Simulation summary

formula & space group & case & functional & result \\
\hline
Na5CuO2Te & P4/mmm & As substituting for Te, 1 in 4 & DFT-r2SCAN & calculated occupied-unoccupied gap 0.000 eV \\
MgAg$_2$SnSe$_4$ & I$\bar{4}$ & Cd$_{\mathrm{Ag}}$ (site 2 of 2), 1 of 8 replaced & DFT (LDA) & calculated occupied-unoccupied gap 0.000 eV \\
Na$_3$MoCl$_6$ & P$\bar{3}$1c & vanadium incorporated on the Mo sublattice, 1 of 4 replaced & DFT-HSE06 & calculated occupied-unoccupied gap 2.009 eV; total magnetization of the cell 11 Bohr magnetons; maximum atom-resolved spin moment 2.553 Bohr magnetons \\
CdAl$_4$P$_4$Se & R3m & Sb$_{\mathrm{Se}}$, 1 of 4 replaced & DFT-HSE06 & calculated occupied-unoccupied gap 0.000 eV \\